{"formula": "Sc2Au2CuAg", "sg": "I4/mmm", "xc": "r2SCAN", "ΔE_f [eV atom⁻¹]": -0.59}
{"formula": "Ta2PtGa3", "sg": "R-3m", "xc": "r2SCAN", "ΔE_f [eV atom⁻¹]": -0.41}
{"formula": "Ge2Zn", "sg": "Fm-3m", "xc": "r2SCAN", "volume [Å^3/atom]": 19.1}
{"formula": "HgMgSe2", "sg": "Pmc21", "xc": "PBEsol", "softest optical mode frequency at q = 0 (negative if unstable) [cm⁻¹]": 20.40}
{"formula": "AuNbTi2", "sg": "P4/mmm", "xc": "PBEsol", "C13 [GPa]": 120.3, "C33 [GPa]": 216.8, "C44 [GPa]": 67.97, "Poisson's ratio (Voigt–Reuss–Hill average)": 0.355, "longitudinal sound speed in the polycrystalline material [km/s]": 4.769, "transverse elastic wave velocity in the polycrystal [km/s]": 2.259}
{"formula": "Br4Cl2CsLiSn", "sg": "C2", "xc": "PBEsol+D3(BJ)", "ΔE_f [eV atom⁻¹]": -1.46}
{"formula": "GeSn", "sg": "Imm2", "xc": "PET-OMAD-S (machine-learned potential)", "volume [Å^3/atom]": 28.5}
{"formula": "Ba2S6SnTi", "sg": "Fm-3m", "xc": "r2SCAN", "crystal density [g/cm^3]": 4.402, "average nearest-neighbor distance [Å]": 2.638, "cell length a [Å]": 9.851, "average nearest-neighbor distance at the 2-coordinate S site [Å]": 2.463}